DFT results

When the Al_{Mg}–Li_{Mg} center in magnesium oxide (charge 0, atom: Li with 6 O at 2.13 to 2.18 Å, part of the defect) is calculated with PBEsol ΔSCF on r2SCAN geometries (remark: such values missed their lab check, which had only other elements), the Li 1s core-level shift with respect to Li_Mg in the -1 charge state is 0.38 eV.